{"compound": "Ru(0001)–amorphous SiO2–Ru(0001) junction with O added at an areal density of 1.1 nm⁻²", "system": "F on O's site (2.4 Å into the amorphous SiO2 from the electrode's outer plane; nearest its centre are F at 0.0 Å, Si at 1.6 Å and Ru at 2.4 Å) in a stack", "method": "PBEsol on r2SCAN geometries", "remark": "atoms' shifts narrowly missed their lab check; one small model of the interface", "initial-state Ru 3d binding-energy shift caused by the defect (one atom 3.7 Å from the defect's centre) [eV]": -0.02, "initial-state Ru 3d binding-energy shift caused by the defect (mean over 2 atoms 3.8 Å from the defect's centre) [eV]": -0.03, "initial-state Si 2p binding-energy shift caused by the defect (one atom 3.8 Å from the defect's centre) [eV]": 0.24, "initial-state O 1s binding-energy shift caused by the defect (one atom 4.0 Å from the defect's centre) [eV]": 0.17, "initial-state Si 2p binding-energy shift caused by the defect (one atom 4.1 Å from the defect's centre) [eV]": 0.23, "initial-state O 1s binding-energy shift caused by the defect (one atom 4.2 Å from the defect's centre) [eV]": 0.21}